First-principles data

Formula	Symmetry	Case	Theory	Substitution energy [eV]
ZrSiS	P4/nmm	Se substituting for S, 1 in 8	r²SCAN	0.58